rhombohedral ordered Ga0.5Al0.5Sb (space group R3m), Ge substitutional on Ga (site 2 of 2), site fraction 1/8 by DFT (LDA) => theoretical occupied-unoccupied gap 0.000 eV
monoclinic GaIn2Sb3 (space group P2_1), neutral Sb antisite on the Ga site, simulation box of 24 atoms by r2SCAN+D3(BJ) => theoretical occupied-unoccupied gap 0.000 eV
CrSi2 (space group Fddd), neutral Cr vacancy, 36-atom cell by hybrid DFT (HSE06) => theoretical occupied-unoccupied gap 0.000 eV
monoclinic Cd3PCl3 (space group Pm), Li substitutional on Cd (site 2 of 3), site fraction 1/12 by hybrid DFT (HSE06) => theoretical occupied-unoccupied gap 0.000 eV
FeGe3 (space group P-1) by hybrid DFT (HSE06) => theoretical occupied-unoccupied gap 0.195 eV, theoretical maximum gap around the Fermi energy 0.202 eV
Sn3Si3N8 (space group C2), neutral N vacancy (site 3 of 4), 28-atom cell by r2SCAN0 => theoretical occupied-unoccupied gap 1.982 eV, total spin magnetic moment of the cell 0.993 μB, maximum local spin moment 0.181 μB
cubic BiSnCu (space group F-43m), In substitutional on Sn, site fraction 1/8 by hybrid DFT (HSE06) => theoretical occupied-unoccupied gap 0.000 eV
orthorhombic Al2Ru (space group Fddd), Ca substitutional on Ru, site fraction 1/8 by hybrid DFT (HSE06) => theoretical occupied-unoccupied gap 0.000 eV, maximum local spin moment 0.000 μB
hexagonal H4FeNBr3 (space group P6_3), C substitutional on N, site fraction 1/4 by hybrid DFT (HSE06) => theoretical occupied-unoccupied gap 1.633 eV, total spin magnetic moment of the cell 17 μB, maximum local spin moment 4.093 μB
Ca6Si2O (space group P21/c) by DFT-PBEsol => theoretical occupied-unoccupied gap 0.172 eV, theoretical maximum gap around the Fermi energy 0.267 eV
orthorhombic PdBaCl4 (space group Pbcn), Ga substitutional on Pd, site fraction 1/4 by hybrid DFT (HSE06) => theoretical occupied-unoccupied gap 1.639 eV, total spin magnetic moment of the cell 1 μB, maximum local spin moment 0.752 μB
rhombohedral InSbSe2 (space group R-3m), Br substitutional on Se, site fraction 1/14 by rev-vdW-DF2 => theoretical occupied-unoccupied gap 0.000 eV
trigonal Sn2Ge4SeTe5 (space group P3m1), Bi substitutional on Sn (3-fold site), site fraction 1/6 by DFT (LDA) => theoretical occupied-unoccupied gap 0.000 eV
VNCl4 (space group P-1), Si substituting for N, 1 in 6 by rVV10 => theoretical occupied-unoccupied gap 0.028 eV
molybdenum(VI) oxide-II (space group P2_1/m), Zn substitutional on Mo, dopant: Zn, 25% by evGW@r2SCAN => theoretical occupied-unoccupied gap 1.566 eV
monoclinic InAsS (space group P2_1/m), Si substitutional on As, site fraction 1/8 by hybrid DFT (HSE06) => theoretical occupied-unoccupied gap 0.000 eV